Calculated properties

HSE06 run on delafossite YCuO2 (R-3m, rhombohedral), Rh(Cu), 25% Rh doping finished: computed maximum gap around the Fermi energy = 1.546 eV, computed highest occupied to lowest unoccupied eigenvalue gap = 1.546 eV, net spin magnetisation per cell = 2 Bohr magnetons; vs experiment: undoped YCuO2 (phase not stated): optical gap 3.5 eV
r²SCAN run on PtPdTe2Se2 (Pc), (010) surface, 13.0 Å film finished: surface energy γ = 0.3 J m-2
r²SCAN+rVV10 run on tetragonal Sc3NiAu2 (P4/mmm, tetragonal), Pt(Ni), 1-in-4 replacement finished: ΔE_sub = -1.8 eV
LDA run on tetragonal HgS (P4_2/mnm, tetragonal), V(Hg)×, 32-atom host supercell finished: computed highest occupied to lowest unoccupied eigenvalue gap = 0.000 eV
PBEsol run on MgTi (P4/nmm), (101) surface, 10.9 Å film finished: surface energy γ = 1.4 J m-2
PBEsol run on Fe7Co (R-3m), neutral Fe vacancy (site 3 of 4), 32-atom cell finished: density of states within about 0.4 eV of the Fermi energy = 0.911 states/eV per atom, spin polarization around the Fermi energy = 18.86 %, net spin magnetisation per cell = 68.4 Bohr magnetons, maximum local spin moment = 2.599 Bohr magnetons
HSE12 run on monoclinic Cu2TeSe3 (Cc, monoclinic), (010) facet, film 11.4 angstroms in thickness finished: computed direct band gap = 1.387 eV
r²SCAN run on RbLi2YCl6 (R-3), neutral Y vacancy, 40-atom cell finished: net spin magnetisation per cell = 3 Bohr magnetons, maximum local spin moment = 0.418 Bohr magnetons